Computed values

| crystal | symmetry | theory | shear modulus [GPa] | Young's modulus [GPa] |
|---|---|---|---|---|
| cubic AlFeIr2 | #225 | DFT (r2SCAN) | 98 | 261 |